Calculations on an YZnAl(10-13) slab (space group P63/mmc) with r²SCAN yield a surface energy γ of 1.32 J/m^2.

Calculations on a Hf2Ni(100) slab (space group I4/mcm) (no spin) with r²SCAN yield a surface energy γ of 2.14 J/m^2.